1. Na3Y3HfS8 (sodium yttrium hafnium sulfide) (R-3m): r²SCAN m_e* 0.69 m_e
2. RbNaNpO4 (rubidium sodium neptunium oxide) (I4mm): r²SCAN m_e* 2.30 m_e
3. KIn2Sn2Cl7 (Imm2): r2SCAN+rVV10 m_e* 1.50 m_e
4. ordered Cs1.5Na0.5MgPb (Pm): r²SCAN m_e* 0.21 m_e
5. Mn2TiO6 (manganese titanium oxide) (P-31m): r2SCAN+U m_e* 1.60 m_e
6. Fr3MnO4 (francium manganese oxide) (Imm2): r2SCAN+U+rVV10 m_e* 11.00 m_e
7. RbAlMo2O8 (rubidium aluminum molybdate) (P-3m1): r²SCAN m_e* 6.00 m_e
8. SrEu2V2O8 (strontium europium vanadium oxide) (R-3m): r²SCAN m_e* 2.40 m_e
9. monoclinic lanthanum tantalate: r²SCAN m_e* 1.20 m_e
10. Ga2GeO4 (Ama2): r²SCAN m_e* 1.40 m_e
11. LaGdZn2Sb2O2 (P4mm): r²SCAN m_e* 0.20 m_e
12. Li3Tl3PdO8 (lithium thallium palladium oxide) (R-3m): r²SCAN m_e* 0.46 m_e